At the HISS level, Ta₄Pd(001) (Fmmm) (t_film = 11.1 Å) shows a work function φ of 5.22 eV. At the DFT (LDA) level, Si substituting for Ga in V3Ga2C (P4132) (1 in 8) (remark: doubtful: it includes the strain energy of another functional's geometry) shows a substitution energy E_sub of -0.07 eV.